Calculated properties

wurtzite AlN (P63mc), B on Al's site next to Y on Al's site, charge +1, spin 1/2, about Cs symmetry, nucleus: N with 1 B at 1.46 Å, 2 Al at 1.91 to 1.92 Å and 1 Y at 2.22 Å, 3.31 Å from the atom with the most spin | HSE06 | a_iso(¹⁴N): 0.94 MHz | nitrogen-14 anisotropic hyperfine parameter (A∥ − a)/2: 1.15 MHz | e²Qq/h (¹⁴N): 1.06 MHz | ηQ: 0.09 | local spin population from Voronoi analysis: 0.019 electrons | integrated s spin density inside the atomic PAW sphere: 0.001 electrons